| Crystal | Space group | Case | Method | Result | experimental value |
|---|---|---|---|---|---|
| CdMg2Te3 | #58 | - | r2SCAN+rVV10 | shear modulus 12 GPa; Young's modulus 32 GPa | - |
| InCl | P4/nmm | - | r2SCAN+rVV10 | density 4.39 g/cm³; energy above competing phases 34 meV/atom; cohesive energy 2.96 eV/atom | InCl (P213): density 4.19 g/cm³ (yellow form), cohesive energy 2.95 eV per atom |
| double perovskite CoMnO6Y2 | - | ion: Cu, by: interstitial, directions: 1 | a learned potential (on structures that it relaxed and DFT didn't) | migration barrier for interstitial Cu along the easiest path, by a learned potential 1.06 eV | - |
| La5Tl3 | #130 | - | r²SCAN | magnetic moment 0.03 μB/atom | - |